Simulation summary

Crystal & Symmetry & System & Method & Remark & Result \\
\hline
Al8P7As & R3m & -0.75% biaxial strain in the (0001) plane & DFT (PBE) & - & volume 20.9 Å³/atom \\
hexagonal WSi2 & P6222 & - & DFT (PBE) & - & lowest optical phonon at the zone centre (negative if imaginary) 150.4 cm⁻¹ \\
LiSbSe2 & Cm & +3% biaxial strain in the (001) plane & B3LYP & doubtful: the step to a band edge, which was taken from another method's bands, may not hold here & calculated band gap 0.94 eV \\
Mn3Co3Sn2 & P-4m2 & - & DFT (PBE) & - & density of states within about 0.2 eV of the Fermi level 0.963 states/eV per atom; spin polarisation near the Fermi level -66.89 %; largest spin moment on one atom 3.114 μB \\
orthorhombic CsCu2F3 & Cmcm & - & HSE03 & - & calculated band gap 2.28 eV \\
MgZnO2 & Pmn21 & -2% uniaxial strain along [010] & revPBE+D3 & - & energy relative to the unstrained cell 1.341 meV/atom; uniaxial stress, positive in tension -1.575 GPa \\
NaMgAs & P4/nmm & -1.5% biaxial strain in the (001) plane & DFT (PBEsol) & - & calculated band gap 1.02 eV \\
rhombohedral HfTaCSi & R3m & - & rev-vdW-DF2 & - & density of states within about 0.2 eV of the Fermi level 0.611 states/eV per atom; mean Fermi velocity 4.219 10⁵ m/s \\
Sr2MgIrO6 & Fm-3m & - & DFT (PBEsol) & not the ground state & density of states within about 0.2 eV of the Fermi level 0.577 states/eV per atom; spin polarisation near the Fermi level 0.88 %; largest spin moment on one atom 0.726 μB \\
tetragonal La3Ti2N3O4 & I-4m2 & +2% axial strain along [110] at fixed cross-section & DFT (PBE) & - & hole mass (harmonic mean over directions) 0.596 m_e; energy relative to the unstrained cell 4.519 meV/atom; uniaxial stress, positive in tension 5.549 GPa \\
orthorhombic Pb3HfTi2O9 & Cmmm & - & DFT (PBEsol) & without LO-TO splitting & highest zone-center phonon frequency 803 cm-1 \\
tetragonal BaSnO2S & P4/mmm & under 6 GPa pressure & DFT (PBE) & - & calculated band gap 0.00 eV \\